Within PBE0-D3(BJ), the gas-phase reaction GeH3(NEt2) → GeH2 + HNEt2 is found to have a magnitude of the imaginary vibrational frequency at the first-order saddle point of 1472 1/cm, an interatomic distance between germanium and hydrogen in the transition state, for the bond that breaks of 1.612 angstrom, an interatomic distance between germanium and nitrogen in the transition state, for the bond that breaks of 1.993 angstrom and a forming N-H bond length in the transition state of 1.507 angstrom.
Within PBE0-D3(BJ), the gas-phase reaction TiCp2(OtBu)2 → TiCp2(OH)(OtBu) + Me2C=CH2 is found to have a magnitude of the imaginary vibrational frequency at the first-order saddle point of 1247 1/cm, an interatomic distance between carbon and hydrogen in the transition state, for the bond that breaks of 1.226 angstrom, an interatomic distance between oxygen and carbon in the transition state, for the bond that breaks of 2.228 angstrom and a forming O-H bond length in the transition state of 1.466 angstrom.
the gas-phase reaction SbH2(nPr) → SbH3 + propene was studied in PBE0-D3(BJ), where its magnitude of the imaginary vibrational frequency at the first-order saddle point equals 989 1/cm, its interatomic distance between carbon and hydrogen in the transition state, for the bond that breaks equals 1.360 angstrom, its interatomic distance between antimony and carbon in the transition state, for the bond that breaks equals 2.869 angstrom and its forming Sb-H bond length in the transition state equals 1.950 angstrom.
the gas-phase reaction Ir(hfac)(CO)2 + H2 → IrH(CO)2 + Hhfac (hfac: hexafluoroacetylacetonato) was studied in ωB97M-V, where its magnitude of the imaginary vibrational frequency at the first-order saddle point equals 844 1/cm, its H-H distance of the breaking bond at the TS equals 0.965 angstrom, its interatomic distance between iridium and oxygen in the transition state, for the bond that breaks equals 3.081 angstrom, its forming O-H bond length in the transition state equals 1.354 angstrom and its forming Ir-H bond length in the transition state equals 1.707 angstrom.
the gas-phase reaction CH2F2 → CHF + HF was studied in PBE0-D3(BJ), where its ν‡ (magnitude of the imaginary frequency) equals 785 1/cm, its C-H separation at the saddle point for the dissociating bond equals 1.315 angstrom, its C-F separation at the saddle point for the dissociating bond equals 2.087 angstrom and its F-H bond length in the transition state (forming bond) equals 1.104 angstrom.
the gas-phase reaction TiCp(OMe)3 + H2O → Ti(OH)(OMe)3 + CpH was studied in PBE0-D3(BJ), where its magnitude of the imaginary vibrational frequency at the first-order saddle point equals 962 1/cm, its interatomic distance between oxygen and hydrogen in the transition state, for the bond that breaks equals 1.337 angstrom, its interatomic distance between titanium and carbon in the transition state, for the bond that breaks equals 3.647 angstrom, its forming C-H bond length in the transition state equals 1.308 angstrom and its forming Ti-O bond length in the transition state equals 1.955 angstrom.
the gas-phase reaction BH2(OEt) → BH2(OH) + C2H4 was studied in PBE0-D3(BJ), where its magnitude of the imaginary vibrational frequency at the first-order saddle point equals 1537 1/cm, its interatomic distance between carbon and hydrogen in the transition state, for the bond that breaks equals 1.311 angstrom, its interatomic distance between oxygen and carbon in the transition state, for the bond that breaks equals 2.055 angstrom and its forming O-H bond length in the transition state equals 1.351 angstrom.
the gas-phase reaction Sc(Me-amd)3 → Sc(CH3NC(CH2)NCH3)(Me-amd) + HMe-amd (HMe-amd: N,N'-dimethylacetamidine, Me-amd: N,N'-dimethylacetamidinate) was studied in PBE0-D3(BJ), where its ν‡ (magnitude of the imaginary frequency) equals 578 1/cm, its C-H separation at the saddle point for the dissociating bond equals 1.663 angstrom, its Sc-N separation at the saddle point for the dissociating bond equals 2.587 angstrom and its N-H bond length in the transition state (forming bond) equals 1.167 angstrom.
the gas-phase reaction AlH(N(CH3)2)2 → AlH2(N(CH3)2) + CH3NCH2 was studied in PBE0-D3(BJ), where its ν‡ (magnitude of the imaginary frequency) equals 547 1/cm, its C-H separation at the saddle point for the dissociating bond equals 1.75 angstrom, its Al-N separation at the saddle point for the dissociating bond equals 2.008 angstrom and its Al-H bond length in the transition state (forming bond) equals 1.708 angstrom.
the gas-phase reaction CoCp(cod) + NH3 → Co(NH2)(cod) + CpH (cod: 1,5-cyclooctadiene) was studied in PBE0-D3(BJ), where its magnitude of the imaginary vibrational frequency at the first-order saddle point equals 585 1/cm, its interatomic distance between nitrogen and hydrogen in the transition state, for the bond that breaks equals 1.641 angstrom, its interatomic distance between cobalt and carbon in the transition state, for the bond that breaks equals 3.419 angstrom, its forming C-H bond length in the transition state equals 1.213 angstrom and its forming Co-N bond length in the transition state equals 1.875 angstrom.
Within PBE0-D3(BJ), the gas-phase reaction Si(OiPr)4 + HF → SiF(OiPr)3 + iPrOH is found to have a magnitude of the imaginary vibrational frequency at the first-order saddle point of 446 1/cm, an interatomic distance between fluorine and hydrogen in the transition state, for the bond that breaks of 1.281 angstrom, an interatomic distance between silicon and oxygen in the transition state, for the bond that breaks of 1.763 angstrom, a forming O-H bond length in the transition state of 1.083 angstrom and a forming Si-F bond length in the transition state of 2.083 angstrom.
Within PBE0-D3(BJ), the gas-phase reaction PH2(tBu) + H2O → PH2(OH) + isobutane is found to have a magnitude of the imaginary vibrational frequency at the first-order saddle point of 942 1/cm, an interatomic distance between oxygen and hydrogen in the transition state, for the bond that breaks of 1.079 angstrom, an interatomic distance between phosphorus and carbon in the transition state, for the bond that breaks of 2.400 angstrom, a forming C-H bond length in the transition state of 1.593 angstrom and a forming P-O bond length in the transition state of 1.972 angstrom.
Within PBE0-D3(BJ), the gas-phase reaction TiCl3(NEtMe) → TiCl3(NHMe) + C2H4 is found to have a magnitude of the imaginary vibrational frequency at the first-order saddle point of 1579 1/cm, an interatomic distance between carbon and hydrogen in the transition state, for the bond that breaks of 1.277 angstrom, an interatomic distance between nitrogen and carbon in the transition state, for the bond that breaks of 2.290 angstrom and a forming N-H bond length in the transition state of 1.550 angstrom.
Within PBE0-D3(BJ), the gas-phase reaction Nb(OiPr)5 + NH3 → Nb(NH2)(OiPr)4 + iPrOH is found to have a magnitude of the imaginary vibrational frequency at the first-order saddle point of 872 1/cm, an interatomic distance between nitrogen and hydrogen in the transition state, for the bond that breaks of 1.343 angstrom, an interatomic distance between niobium and oxygen in the transition state, for the bond that breaks of 2.274 angstrom, a forming O-H bond length in the transition state of 1.158 angstrom and a forming Nb-N bond length in the transition state of 2.217 angstrom.
Within ωB97M-V, the gas-phase reaction MoO(OiPr)4 → Mo(O)H(OiPr)3 + Me2CO is found to have a magnitude of the imaginary vibrational frequency at the first-order saddle point of 238 1/cm, an interatomic distance between carbon and hydrogen in the transition state, for the bond that breaks of 1.860 angstrom, an interatomic distance between molybdenum and oxygen in the transition state, for the bond that breaks of 2.247 angstrom and a forming Mo-H bond length in the transition state of 1.745 angstrom.
Within PBE0-D3(BJ), the gas-phase reaction PH2(tBu) → PH3 + Me2C=CH2 is found to have a magnitude of the imaginary vibrational frequency at the first-order saddle point of 947 1/cm, an interatomic distance between carbon and hydrogen in the transition state, for the bond that breaks of 1.283 angstrom, an interatomic distance between phosphorus and carbon in the transition state, for the bond that breaks of 2.736 angstrom and a forming P-H bond length in the transition state of 1.774 angstrom.
Within PBE0-D3(BJ), the gas-phase reaction Zn(nPr)Cl → ZnHCl + propene is found to have a magnitude of the imaginary vibrational frequency at the first-order saddle point of 817 1/cm, an interatomic distance between carbon and hydrogen in the transition state, for the bond that breaks of 1.682 angstrom, an interatomic distance between zinc and carbon in the transition state, for the bond that breaks of 2.053 angstrom and a forming Zn-H bond length in the transition state of 1.665 angstrom.
Within PBE0-D3(BJ), the gas-phase reaction Y(OEt)3 + H2O → Y(OH)(OEt)2 + EtOH is found to have a magnitude of the imaginary vibrational frequency at the first-order saddle point of 821 1/cm, an interatomic distance between oxygen and hydrogen in the transition state, for the bond that breaks of 1.201 angstrom, an interatomic distance between yttrium and oxygen in the transition state, for the bond that breaks of 2.232 angstrom, a forming O-H bond length in the transition state of 1.228 angstrom and a forming Y-O bond length in the transition state of 2.272 angstrom.
the gas-phase reaction AlCl2(NEtMe) → AlHCl2 + MeN=CHMe was studied in PBE0-D3(BJ), where its magnitude of the imaginary vibrational frequency at the first-order saddle point equals 647 1/cm, its interatomic distance between carbon and hydrogen in the transition state, for the bond that breaks equals 1.686 angstrom, its interatomic distance between aluminum and nitrogen in the transition state, for the bond that breaks equals 1.899 angstrom and its forming Al-H bond length in the transition state equals 1.705 angstrom.
Within PBE0-D3(BJ), the gas-phase reaction Ge(OtBu)4 + H2S → Ge(OtBu)3(SH) + tBuOH is found to have a magnitude of the imaginary vibrational frequency at the first-order saddle point of 153 1/cm, an interatomic distance between sulfur and hydrogen in the transition state, for the bond that breaks of 1.782 angstrom, an interatomic distance between germanium and oxygen in the transition state, for the bond that breaks of 1.908 angstrom, a forming O-H bond length in the transition state of 1.073 angstrom and a forming Ge-S bond length in the transition state of 2.874 angstrom.
the gas-phase reaction AlMeCl2 + H2O → AlCl2(OH) + CH4 was studied in PBE0-D3(BJ), where its magnitude of the imaginary vibrational frequency at the first-order saddle point equals 1302 1/cm, its interatomic distance between oxygen and hydrogen in the transition state, for the bond that breaks equals 1.213 angstrom, its interatomic distance between aluminum and carbon in the transition state, for the bond that breaks equals 2.087 angstrom, its forming C-H bond length in the transition state equals 1.463 angstrom and its forming Al-O bond length in the transition state equals 1.829 angstrom.
Within PBE0-D3(BJ), the gas-phase reaction SiH3OCH(CH3)2 → CH3CHCH2 + SiH3OH is found to have a ν‡ (magnitude of the imaginary frequency) of 1535 1/cm, a C-H separation at the saddle point for the dissociating bond of 1.278 angstrom, a C-O separation at the saddle point for the dissociating bond of 2.087 angstrom and an O-H bond length in the transition state (forming bond) of 1.384 angstrom.
Within PBE0-D3(BJ), the gas-phase reaction SiH3(NCO) → SiH2 + HNCO is found to have a magnitude of the imaginary vibrational frequency at the first-order saddle point of 1146 1/cm, an interatomic distance between silicon and hydrogen in the transition state, for the bond that breaks of 1.688 angstrom, an interatomic distance between silicon and nitrogen in the transition state, for the bond that breaks of 1.986 angstrom and a forming N-H bond length in the transition state of 1.222 angstrom.
the gas-phase reaction BCl2(NMe2) → BHCl2 + MeN=CH2 was studied in PBE0-D3(BJ), where its magnitude of the imaginary vibrational frequency at the first-order saddle point equals 472 1/cm, its interatomic distance between carbon and hydrogen in the transition state, for the bond that breaks equals 1.841 angstrom, its interatomic distance between boron and nitrogen in the transition state, for the bond that breaks equals 1.632 angstrom and its forming B-H bond length in the transition state equals 1.259 angstrom.
the gas-phase reaction SiH3(NHMe) → SiH4 + HN=CH2 was studied in PBE0-D3(BJ), where its magnitude of the imaginary vibrational frequency at the first-order saddle point equals 917 1/cm, its interatomic distance between carbon and hydrogen in the transition state, for the bond that breaks equals 1.991 angstrom, its interatomic distance between silicon and nitrogen in the transition state, for the bond that breaks equals 1.824 angstrom and its forming Si-H bond length in the transition state equals 1.763 angstrom.
the gas-phase reaction Si(NEtMe)4 → SiH(NEtMe)3 + MeN=CHMe was studied in PBE0-D3(BJ), where its magnitude of the imaginary vibrational frequency at the first-order saddle point equals 570 1/cm, its interatomic distance between carbon and hydrogen in the transition state, for the bond that breaks equals 1.917 angstrom, its interatomic distance between silicon and nitrogen in the transition state, for the bond that breaks equals 1.919 angstrom and its forming Si-H bond length in the transition state equals 1.681 angstrom.
Within PBE0-D3(BJ), the gas-phase reaction Si(NHMe)(OMe)3 → SiH(OMe)3 + HN=CH2 is found to have a magnitude of the imaginary vibrational frequency at the first-order saddle point of 546 1/cm, an interatomic distance between carbon and hydrogen in the transition state, for the bond that breaks of 1.613 angstrom, an interatomic distance between silicon and nitrogen in the transition state, for the bond that breaks of 2.081 angstrom and a forming Si-H bond length in the transition state of 1.606 angstrom.
Within PBE0-D3(BJ), the gas-phase reaction AlH2(CH3O) → AlH3 + HCHO is found to have a ν‡ (magnitude of the imaginary frequency) of 356 1/cm, a C-H separation at the saddle point for the dissociating bond of 2.299 angstrom, an Al-O separation at the saddle point for the dissociating bond of 2.018 angstrom and an Al-H bond length in the transition state (forming bond) of 1.636 angstrom.
Within PBE0-D3(BJ), the gas-phase reaction P(tBu)3 → PH(tBu)2 + Me2C=CH2 is found to have a magnitude of the imaginary vibrational frequency at the first-order saddle point of 1017 1/cm, an interatomic distance between carbon and hydrogen in the transition state, for the bond that breaks of 1.942 angstrom, an interatomic distance between phosphorus and carbon in the transition state, for the bond that breaks of 1.916 angstrom and a forming P-H bond length in the transition state of 1.475 angstrom.
Within PBE0-D3(BJ), the gas-phase reaction ZnMe2 + NH3 → ZnMe(NH2) + CH4 is found to have a magnitude of the imaginary vibrational frequency at the first-order saddle point of 1523 1/cm, an interatomic distance between nitrogen and hydrogen in the transition state, for the bond that breaks of 1.310 angstrom, an interatomic distance between zinc and carbon in the transition state, for the bond that breaks of 2.262 angstrom, a forming C-H bond length in the transition state of 1.443 angstrom and a forming Zn-N bond length in the transition state of 1.993 angstrom.
the gas-phase reaction Hf(OiPr)4 + HF → HfF(OiPr)3 + iPrOH was studied in PBE0-D3(BJ), where its magnitude of the imaginary vibrational frequency at the first-order saddle point equals 117 1/cm, its interatomic distance between fluorine and hydrogen in the transition state, for the bond that breaks equals 1.055 angstrom, its interatomic distance between hafnium and oxygen in the transition state, for the bond that breaks equals 2.073 angstrom, its forming O-H bond length in the transition state equals 1.310 angstrom and its forming Hf-F bond length in the transition state equals 2.369 angstrom.
Within PBE0-D3(BJ), the gas-phase reaction Ir(iPr-amd)(cod) + NH3 → Ir(NH2)(cod) + HiPr-amd (cod: 1,5-cyclooctadiene, iPr-amd: N,N'-diisopropylacetamidinato) is found to have a magnitude of the imaginary vibrational frequency at the first-order saddle point of 1117 1/cm, an interatomic distance between nitrogen and hydrogen in the transition state, for the bond that breaks of 1.267 angstrom, an interatomic distance between iridium and nitrogen in the transition state, for the bond that breaks of 3.099 angstrom, a forming N-H bond length in the transition state of 1.295 angstrom and a forming Ir-N bond length in the transition state of 2.067 angstrom.